DFT results

compound & space group & method & theoretical band gap [eV] \\
\hline
MgMnP4O12 & C2/c & DFT-HSE06 & 5.82 \\
NaCaBrCl2 & P21/m & DFT-HSE06 & 5.84 \\
CeCuS2 & P21/c & DFT-HSE06 & 2.09 \\
CuNi2TeO6 & P1 & DFT-HSE06 & 2.95 \\
Ra2Cu2PaSe5 & C2/m & DFT-HSE06 & 1.35 \\
BaLa4Cu5O12 & P4/m & DFT-HSE06 & 2.76 \\
Sr2Cu3ZnGa4 & P-4m2 & DFT-r2SCAN & 0.00 \\
SrCa2Al & P4/mmm & DFT-r2SCAN & 0.00 \\
B6O & R-3m & DFT-HSE06 & 2.80 \\
Tl2NiHfO6 & R3 & r²SCAN+U & 1.00 \\
KSr2UO5 & Immm & r²SCAN+U & 2.56 \\
Cu2MgSnTe4 & Pmn21 & DFT-HSE06 & 0.99 \\
Cs4La3NpS8 & R-3m & DFT-HSE06 & 1.91 \\
GdFeO4 & I41/amd & DFT-HSE06 & 1.59 \\
EuI3 & Cmcm & DFT-HSE06 & 0.00 \\
CrV2Te3Se & Cm & DFT-HSE06 & 0.16 \\
LaTaO4 & C2/c & DFT-HSE06 & 5.69 \\
K2TlAsF6 & P1 & DFT-HSE06 & 5.19 \\
Ti2CoNiRh2Al2 & P-4m2 & DFT-r2SCAN & 0.00 \\
Pd5Zn4Al & P4/mmm & DFT-r2SCAN & 0.00 \\
mohrite ((NH4)2Fe(SO4)2·6H2O) & - & DFT-HSE06 & 4.22 \\
C4H14N2O10Te2V2 & P-1 & DFT-HSE06 & 4.18 \\
RbVO(SO4)2 & P212121 & DFT-HSE06 & 3.22 \\
LaRh2Zn2 & I4/mmm & DFT-r2SCAN & 0.00 \\
TlBaFe2Br8 & P1 & DFT-HSE06 & 1.56 \\
Rb3Cu2HgCl9 & P-3m1 & DFT-HSE06 & 0.37 \\
Nb3Ag2 & I4/mmm & DFT-r2SCAN & 0.00 \\
KLiSO4 & Pna21 & DFT-HSE06 & 7.35 \\
chalcopyrite CdSnSb2 & - & GW (G0W0@HSE06) & 0.16 \\
Sr3LaSb3 & Cc & DFT-HSE06 & 1.12 \\
Li3CeTe3 & R-3 & DFT-HSE06 & 2.62 \\
Mn2Ir5AlB2 & P4/mbm & DFT-r2SCAN & 0.00 \\